hexagonal B4Re3 (P6_3/mmc), (0001) face by r²SCAN -> surface energy σ 3.42 J/m2